Simulation summary

With PBE+D3(BJ), we obtain for cubic strontium difluoride (+0.5% biaxial strain in the (001) plane) a strain energy per atom of 0.198 meV per atom and an average in-plane stress (σxx + σyy)/2 (tensile > 0) of 0.652 GPa.
Calculations on PbTiO3 (Amm2) (-1% biaxial strain in the (100) plane) with GGA-PBE yield a maximum first-shell bond length around lead of 2.620 angstrom and an εzz (z normal to the (100) plane) of 0.758 %.